Calculated properties

When the (0 0 1) surface of RbAgS₃ (space group C2/c, monoclinic) (10.5 Å thick) is calculated with HISS, the EA is 2.38 eV.
When PtTe5 (space group Cmmm) is calculated with r2SCAN meta-GGA, the unit-cell edge length a is 4.039 Å, the length of lattice vector b is 15.39 Å, the c lattice constant is 6.080 Å, the crystal density is 7.321 g cm⁻³, the nearest-neighbor distance averaged over all atoms is 2.840 Å and the shortest nearest-neighbor distance is 2.682 Å.
We ran r2SCAN meta-GGA on the (0 1 0) surface of InAlSe₂ (space group C2/c, monoclinic) (12.1 Å thick) and found that its nearest-neighbor distance averaged over all atoms is 2.566 Å, its vertical distance between the film's topmost and bottommost nuclei is 10.88 Å and its shortest nearest-neighbor distance is 2.369 Å.
When Ta₂MnRu (space group P4/mmm, tetragonal) is calculated with optPBE-vdW (remark: doubtful: it includes the strain energy of another functional's geometry), the formation energy is -0.29 eV/atom.